Simulation summary

* K4Cs2IBr5 (Cmmm, orthorhombic): PBEsol B0 13 GPa
* ordered ZnSe0.5Te0.5 (Cm, monoclinic), S at the Te position (site 2 of 3), 1 in 9: GW (G0W0 from r²SCAN) calculated maximum gap around the Fermi energy 1.962 eV, calculated E_gap (HOMO-LUMO) 1.962 eV; vs experiment: undoped ZnSe0.5Te0.5 (alloy, F-43m): band gap = 2.12 eV
* Ta2ZrC (Cmmm, orthorhombic): r²SCAN+rVV10 (remark: doubtful: it includes the strain energy of another functional's geometry) ΔHf -0.51 eV atom⁻¹
* YTi2Al4 (I4/mmm): r2SCAN atomic volume 18.3 Å³/atom
* FeLa (R-3m, rhombohedral): r2SCAN (remark: doubtful: it relaxed to a cell whose proportions differ from the given one's by over 8%; without LO-TO splitting) maximum zone-center phonon frequency (no LO-TO splitting) 229 cm^-1
* beta-ZrSi: HSE06 calculated electronic band gap 0.00 eV; vs experiment: ZrSi (phase not stated): band gap = 0 eV (metallic, no gap)
* ReSeTe(110) surface (F-43m, cubic), 9.0 Å film: HSE06 (remark: doubtful: it includes the strain energy of another functional's geometry) surface energy γ 1.19 J m-2
* AlCrMnO4 spinel (Imma, orthorhombic), neutral missing Mn atom, 28-atom cell: MVS (remark: doubtful: the moment doesn't fit the electron count, so bands are partly filled on this k-mesh) calculated maximum gap around the Fermi energy 1.878 eV, calculated E_gap (HOMO-LUMO) 0.000 eV
* PtYCa2Sr (P2/m, monoclinic), K at the Sr position, 1 in 6: TM (remark: doubtful: it includes the strain energy of another functional's geometry) substitution energy 0.49 eV
* CuPt2 (R-3m, rhombohedral): HSE06 calculated electronic band gap 0.00 eV
* Mg4SiGe (P4/mmm): r²SCAN0 excess enthalpy over a mechanical mixture of Fm-3m Mg2Ge and Fm-3m Mg2Si 0.014 meV atom⁻¹
* Tl5LaS4(100) surface (C2/m, monoclinic), 16.6 Å film: r2SCAN conduction band minimum below the vacuum level 3.55 eV
* Ca2ZrSnP3N (Pm): PBEsol near-Fermi-level density of states (DOS, window half-width ≈ 0.4 eV) 0.193 states/eV per atom, excess enthalpy over a mechanical mixture of P2/m Ca2ZrSnN4 and P2/m Ca2ZrSnP4 69.97 meV atom⁻¹
* SnV3 (P4/mmm, tetragonal), In at the Sn position, 1 in 8: HSEsol near-Fermi-level density of states (DOS, window half-width ≈ 0.4 eV) 0.640 states/eV per atom
* Si4GeCSn2 (Pm, monoclinic): HSE06 (remark: doubtful: it includes the strain energy of another functional's geometry) excess enthalpy over a mechanical mixture of P2/m Si2GeSn and P2/m Si2CSn 72.22 meV atom⁻¹
* CaPdPtGe2 (P4/nmm), (100) surface, 6.5 Å film: LDA vacuum work function 4.09 eV
* Zn7S5Te2 (Cm), I substituting for Te (site 2 of 2), 25% I: r²SCAN+rVV10 calculated maximum gap around the Fermi energy 1.488 eV, calculated E_gap (HOMO-LUMO) 0.000 eV
* Co2Fe2Mn3 (R-3m, rhombohedral): MEAM (force field) B0 165 GPa
* MgNi2Cu3 (R-3m), (0001) surface, 6.3 Å film: PBEsol (remark: doubtful) near-Fermi-level density of states (DOS, window half-width ≈ 0.2 eV) 0.606 states/eV per atom
* HfPt3S8 (C2/m), Al substituting for Pt (site 2 of 2), 1 in 9: rVV10 (remark: doubtful) total spin moment ms of the cell 0.087 μ_B, largest on-site spin moment 0.016 μ_B
* A15 Mo3Si, Li at the Si position, 1 in 8: r²SCAN+rVV10 near-Fermi-level density of states (DOS, window half-width ≈ 0.4 eV) 0.448 states/eV per atom
* Mo2V(001) surface (C2/m, monoclinic), 17.4 Å film: LDA calculated electronic band gap 0.00 eV
* VTa4C4 (I4/m, tetragonal): PBEsol atomic volume 11.6 Å³/atom
* Bi2AgIrO8 (P2/m, monoclinic), Te at the Bi position, 1 in 4: PBEsol near-Fermi-level density of states (DOS, window half-width ≈ 0.4 eV) 0.430 states/eV per atom
* Al7Ni (Fm-3m, cubic), Zn at the Al position (next to 12 Al), 1 in 28: HSE06 substitution energy 0.28 eV
* PtSnZrS6 (P3m1, trigonal): rVV10 calculated maximum gap around the Fermi energy 0.511 eV, calculated E_gap (HOMO-LUMO) 0.511 eV
* Fe4Ge(110) surface (I4/m, tetragonal), 8.7 Å film: r2SCAN vacuum work function 4.22 eV
* Pt4Fe(100) surface (I4/m, tetragonal), 12.2 Å film: HSE12s (remark: doubtful: it includes the strain energy of another functional's geometry) surface energy γ 2.12 J m-2
* HfTiSnS6 (R3), sheet, 1 layer: rVV10 directionally averaged hole effective mass (harmonic mean) 0.274 m_0
* wolframite-type MoMgO4 (P2/c, monoclinic), Ga at the Mg position, 1 in 4: PBEsol (remark: doubtful: the moment doesn't fit the electron count, so bands are partly filled on this k-mesh) total spin moment ms of the cell 0.703 μ_B, largest on-site spin moment 0.219 μ_B
* Sn5Ge3Si4 (P3m1), neutral Ge-on-Si antisite (site 1 of 4), 36-atom cell, from the pure elements: PBEsol formation energy E_f -0.12 eV
* V2Ti2C3N (R-3m, rhombohedral), Sn at the vanadium position, 1 in 8: r2SCAN near-Fermi-level density of states (DOS, window half-width ≈ 0.4 eV) 0.425 states/eV per atom